B2 TiRu (space group Pm-3m), +3.6% biaxial strain in the (111) plane
functional: PBE
electronic density of states near the Fermi level (within about 0.2 eV): 0.280 states/eV per atom
average vF: 5.979 10⁵ m/s
E_strained − E_unstrained: 34.05 meV atom⁻¹
avg. in-plane stress (+ = tension): 10.79 GPa

intermetallic Ga2AuBi3 (space group P6/mmm)
functional: PBEsol
electronic density of states near the Fermi level (within about 0.2 eV): 0.483 states/eV per atom

intermetallic CuTa (space group Cmcm)
functional: AM05
electronic density of states near the Fermi level (within about 0.2 eV): 0.694 states/eV per atom

Sc2PBr2Cl (space group Pmmm)
functional: PW91
electronic density of states near the Fermi level (within about 0.2 eV): 0.338 states/eV per atom

FeNi (space group P4/mmm), on the lattice of FePt
functional: LDA
electronic density of states near the Fermi level (within about 0.2 eV): 0.886 states/eV per atom
average vF: 3.845 10⁵ m/s
spin polarisation of the electronic states near the Fermi level: -61.26 %
maximum spin magnetic moment on a single atom: 2.818 μB
observed: unstrained Fe0.5Ni0.5 (alloy, Fm-3m): ordered moment 2.54 μB (single crystal, for Fe, 300 K, disordered, neutron scattering)

AgCuIn2 (space group Pmm2)
functional: LDA
electronic density of states near the Fermi level (within about 0.2 eV): 0.286 states/eV per atom
average vF: 9.301 10⁵ m/s

ordered W0.5Mo0.5 (space group Cmmm), +1.6% axial strain in the [001] direction
functional: AM05
electronic density of states near the Fermi level (within about 0.2 eV): 0.540 states/eV per atom
average vF: 7.866 10⁵ m/s
uniaxial tensile stress (negative in compression): 5.502 GPa

ordered Ta0.75Nb0.25C (space group C2/m), +0.8% axial strain in the [010] direction
functional: LDA
electronic density of states near the Fermi level (within about 0.2 eV): 0.345 states/eV per atom